Calculated properties

monolayer of MoS2, then modified (added F: 2.9 per nm²), recoil ejection of MoF3S from the surface, kick along the outward normal to the group MoF3S as a whole, which has 1 Mo-S bond to the surface and whose Mo lies 1.57 Å below the highest atom, 1.40 nm² cell at 0 K, one trajectory after a recoil of 2.295 eV by r2SCAN molecular dynamics => kinetic energy of the MoF₃S centre-of-mass motion normal to the surface after 37.46 fs 1.57 eV, kinetic energy of the MoF₃S centre-of-mass motion normal to the surface after 83.23 fs 0.73 eV, kinetic energy of the MoF₃S centre-of-mass motion normal to the surface after 158.42 fs 0.24 eV